Calculated properties

perturbation theory (r2SCAN) run on BaTe3O7 [P21/c] finished: electronic permittivity, as AMSET was given it = 4.1
perturbation theory (r2SCAN) run on orthorhombic Mg2CdTeSe2 [Cmc21] finished: electronic permittivity, as AMSET was given it = 5.2
perturbation theory (r2SCAN) run on orthorhombic LiZn2F5 [Cmcm] finished: electronic permittivity, as AMSET was given it = 2.2
perturbation theory (r2SCAN) run on MgHgSeS [P3m1] finished: electronic permittivity, as AMSET was given it = 6.4
perturbation theory (r2SCAN) run on orthorhombic MgZn2Te3 [Imm2] finished: electronic permittivity, as AMSET was given it = 6.7
perturbation theory (r2SCAN) run on orthorhombic SrSnS3 [Pnma] finished: electronic permittivity, as AMSET was given it = 7.2
perturbation theory (r2SCAN) run on trigonal MgZn2P2 [P-3m1] finished: electronic permittivity, as AMSET was given it = 10.6
perturbation theory (r2SCAN) run on monoclinic Cu2Ga2Se3S [C2] finished: electronic permittivity, as AMSET was given it = 8.9
perturbation theory (r2SCAN) run on tetragonal AgBe2AlTe4 [I-42m] finished: electronic permittivity, as AMSET was given it = 7.4
perturbation theory (r2SCAN) run on Mg2HgZn2Se5 [C2], temperature: 900, bands: hse06, carriers: electrons, doping: 19 finished: electronic permittivity, as AMSET was given it = 5.9
perturbation theory (r2SCAN) run on TlSnSe3 [P-1] finished: electronic permittivity, as AMSET was given it = 9.2
perturbation theory (r2SCAN) run on CdAlBiTe [R3m], temperature: 900, bands: hse06, carriers: electrons, doping: 19 finished: electronic permittivity, as AMSET was given it = 11.5
perturbation theory (r2SCAN) run on TlUO2(HSeO3)(SeO3) [P21/c] finished: electronic permittivity, as AMSET was given it = 3.5
perturbation theory (r2SCAN) run on SiBr2Cl [C2/m] finished: electronic permittivity, as AMSET was given it = 2.9
perturbation theory (r2SCAN) run on monoclinic AgZnGaTe3 [Cm] finished: electronic permittivity, as AMSET was given it = 9.5
perturbation theory (r2SCAN) run on wurtzite CdS, temperature: 600, bands: hse06, carriers: electrons, doping: 19 finished: electronic permittivity, as AMSET was given it = 5.4
perturbation theory (r2SCAN) run on trigonal PbS2 [P-3m1] finished: electronic permittivity, as AMSET was given it = 13.0
perturbation theory (r2SCAN) run on scheelite-type HfGeO4 finished: electronic permittivity, as AMSET was given it = 4.3
perturbation theory (r2SCAN) run on rhombohedral Mg3HgTe4 [R3m], temperature: 300, bands: hse06, carriers: electrons, doping: 19 finished: electronic permittivity, as AMSET was given it = 6.4
perturbation theory (r2SCAN) run on wurtzite-stannite Cu2ZnGeS4, temperature: 600, bands: hse06, carriers: holes, doping: 19 finished: electronic permittivity, as AMSET was given it = 7.7
perturbation theory (r2SCAN) run on MgZnS2 [P-4m2] finished: electronic permittivity, as AMSET was given it = 4.5
perturbation theory (r2SCAN) run on trigonal Ag2InGaO4 [P-3m1] finished: electronic permittivity, as AMSET was given it = 5.3
perturbation theory (r2SCAN) run on Sr3Ga2As4 [C2/c] finished: electronic permittivity, as AMSET was given it = 9.2
perturbation theory (r2SCAN) run on α-GeSe, temperature: 300, bands: hse06, carriers: holes, doping: 19 finished: electronic permittivity, as AMSET was given it = 12.1